Crystal, Symmetry, Functional, Remark, Maximum zone-center phonon frequency (no LO-TO splitting) [cm⁻¹]
rhombohedral Ga2CO, "R-3m, #166", DFT-PBEsol, without LO-TO splitting, 579